Simulation summary

We ran PBEsol on r2SCAN+rVV10 geometries on rutile TiO2 with 1 Sc for Ti and 1 P for Ti in 16 formula units (lowest arrangement found, stress-free, space group Fmm2, the ideal rutile cell's axes a ≤ b) (remark: not checked against measurements) and found that its mean Born effective charge Z*aa of Sc is 4.25 e, its average Born dynamical charge of Sc along b is 4.25 e, its site-averaged BEC of Sc along c is 5.10 e, its mean Born effective charge Z*aa of O is -2.98 e, its average Born dynamical charge of O along b is -2.98 e and its site-averaged BEC of O along c is -3.61 e.